Q: What does RPBE + dilute-defect thermodynamics with r2SCAN vibrations give for a native aluminum interstitial in Al2Cu (I4/mcm, no. 140) (most stable open-site configuration found, dumbbells excluded) (remark: not checked against measurements)?
A: The base-10 logarithm of the equilibrium number of defects per lattice site at 400 °C in the stoichiometric compound is -11.7, the log10 c_eq (per lattice site) at 400 °C, Al-rich by 0.2 at.% is -11.3 and the log10 c_eq (per lattice site) at 400 °C, Cu-rich by 0.2 at.% is -12.1.

Q: What does r2SCAN + dilute-defect thermodynamics with r2SCAN vibrations give for a niobium-on-aluminum antisite defect in NbAl3 (I4/mmm, no. 139) (D022, mult. 4, site sym. -4m2) (remark: not checked against measurements)?
A: The base-10 logarithm of the equilibrium number of defects per lattice site at 400 °C in the stoichiometric compound is -17.9, the log10 c_eq (per lattice site) at 400 °C, Al-rich by 0.2 at.% is -32.3 and the log10 c_eq (per lattice site) at 400 °C, Nb-rich by 0.2 at.% is -7.1.

Q: What does PBEsol + dilute-defect thermodynamics with r2SCAN vibrations give for a calcium vacancy defect in CaAl2 (Fd-3m, no. 227) (remark: the same calculation in r2SCAN missed its lab check on diffusion in compounds)?
A: The base-10 logarithm of the equilibrium number of defects per lattice site at 400 °C in the stoichiometric compound is -12.9, the log10 c_eq (per lattice site) at 400 °C, Al-rich by 0.2 at.% is -8.6 and the log10 c_eq (per lattice site) at 400 °C, Ca-rich by 0.2 at.% is -17.6.

Q: What does r2SCAN + dilute-defect thermodynamics with r2SCAN vibrations give for a zirconium-on-aluminum antisite defect in ZrAl3 (Pm-3m, no. 221) (remark: not checked against measurements)?
A: The base-10 logarithm of the equilibrium number of defects per lattice site at 400 °C in the stoichiometric compound is -7.0, the log10 c_eq (per lattice site) at 400 °C, Al-rich by 0.2 at.% is -11.2 and the log10 c_eq (per lattice site) at 400 °C, Zr-rich by 0.2 at.% is -2.7.

Q: What does r2SCAN + dilute-defect thermodynamics with r2SCAN vibrations give for an aluminum vacancy defect in Al3Pt2 (P-3m1, no. 164) (Wyckoff multiplicity 2, site symmetry 3m.) (remark: this method missed its lab check on diffusion in compounds)?
A: The base-10 logarithm of the equilibrium number of defects per lattice site at 400 °C in the stoichiometric compound is -16.4, the log10 c_eq (per lattice site) at 400 °C, Al-rich by 0.2 at.% is -20.7 and the log10 c_eq (per lattice site) at 400 °C, Pt-rich by 0.2 at.% is -10.9.